DFT results

HSE gives the (Al_Ga + Be_Ga) complex in GaN (charge 0, spin 1/2, about Cs symmetry, nucleus: Ga with 4 N at 1.93 to 1.95 Å, 1.94 Å from the atom with the most spin, mean of 2 alike) a ⁶⁹Ga quadrupolar coupling constant CQ of 14.5 MHz, an EFG asymmetry (Vxx − Vyy)/Vzz of 0.16, a Voronoi spin population of the atom of -0.006 electrons, an integrated s spin density inside the atomic PAW sphere of -0.005 electrons, a net p-electron spin within the atom's projector augmented-wave sphere of -0.011 electrons and an atomic d spin population ρd (PAW sphere) of 0.008 electrons.